First-principles data

We ran PBE0-D3(BJ)//ωB97X-D3(BJ) on the splitting of a free CoBr(CO)$_2$ molecule into neutral Co(CO)$_2$ and Br fragments (remark: not checked against measurements; the double hybrid and the other functionals disagree) and found that its BDE at 0 K is 3.40 eV.
When Co on Ga's site in InGaZnO4 (P2/m) (Ga and Zn ordered in rows, charge 0, spin 2, about Cs symmetry) is calculated with PBEsol on HSE06 geometries, the summed spin population Σρ(Co) is 2.89 electrons, the summed spin population Σρ(Ga) is 0.02 electrons, the summed spin population Σρ(In) is 0.01 electrons, the summed spin population Σρ(O) is 1.02 electrons and the summed spin population Σρ(Zn) is 0.06 electrons.
When the V–Re pair (neutral atoms, isolated) (lowest-energy state found, with respect to the isolated atoms) is calculated with scalar-relativistic r2SCAN (remark: not checked against measurements; r2SCAN's free V atom has a configuration that isn't the lowest in CCSD(T); lacks spin-orbit coupling, which matters here), the interaction energy ΔE$_{int}$ at 1.6 Å is -0.975 eV and the interaction energy ΔE$_{int}$ at 1.8 Å is -3.119 eV.
When one CH4 molecule in organosilicate glass (SiCOH) in porous form (methyl:Si = 2:3, cell formula Si$_{27}$C$_{18}$O$_{45}$H$_{54}$) (at one cell's lowest site, centred 2.9 Å from the nearest atom of the undisturbed glass, closest contacts H to H 2.53 Å and H to H 2.57 Å) is calculated with PBE0-D3(BJ) on r2SCAN+rVV10 geometries (remark: not checked against measurements; the glass is a bond-switching model), the solution energy (relative to the free gas, negative if bound) is -0.29 eV.
When a P atom (in a molecule with no bond to the surface; bonded to 3 O and C) of intact adsorbed BuPO3H2 on amorphous SiO$_2$ surface with OH at an areal density of 4.1 nm⁻² (θ = 0.69 nm⁻²) is calculated with r2SCAN on r2SCAN+rVV10 geometries (remark: one small patch, and a learned potential made the glass; the surface is metastable, as it has a lower form), the P Bader charge (ground state) is 3.42 e, the Bader charge on P in the core-hole state, including the charge of the hole is 2.73 e and the adsorbate Bader electron gain in the core-hole state (overstates charge transfer) is 0.09.
We ran HSE06-D3(BJ)//r2SCAN+rVV10 on the reaction In(OCH3)3* → In vacancy + In(OCH3)3(g) at a top In atom (originally bonded to 6 F) on (01$\bar{1}$2) surface of InF$_3$ (surface area of 1.17 nm² per cell) (remark: not checked against measurements) and found that its energy to desorb the etch product is 5.28 eV.
When the reaction Ru(tmm)(CO)3 → Ru(tmm)(CO)2* + CO (Ru(tmm)(CO)3 = tricarbonyl(trimethylenemethane)ruthenium) at a full inhibitor layer of butylphosphonic acid (bound by BuPO3H2 + OH* → PC4H10O3* + H2O; 5.6 per nm²), less one molecule per cell, on OH-covered Cu$_2$O(100) (5.6 bridging OH per nm²), a model for native Cu oxide (1.43 nm² supercell, gas pressure 10 Pa) is calculated with transition-state theory on HSE06-D3(BJ)//r2SCAN+rVV10 (remark: not checked against measurements; a structure isn't fully relaxed; a surface atom is drawn up, over an unknown barrier; from a constrained structure, not a true saddle; the reference layer relaxed to a lower form; with estimated vibrations), the E$_a$(from adsorbed state, 250 °C) in the Arrhenius rate law is 4.22 eV, the log10 of the surface reaction rate constant relative to the adsorbed state, k in s⁻¹, T = 250 °C is -28.3 and the log10 γ (γ = reaction probability per collision) at 250 °C is -41.1.
When a freestanding (100)-oriented film of θ-phase Al$_2$O$_3$ (C2/m, 6 cation layers thick) (hkl for a 11.8 × 2.9 × 5.6 Å cell, adsorbate-free, in-plane cell optimized, areas quoted as cleaved) is calculated with r2SCAN+rVV10 (remark: not checked against measurements; the k-mesh can miss a band edge), the electron affinity (EA) based on the bulk conduction band edge, averaged over the top and bottom surfaces is 1.48 eV.